Simulation summary

LDA run on 1T-SiTe₂ (remark: doubtful) finished: density of states within about 0.2 eV of the Fermi level = 0.466 states/eV per atom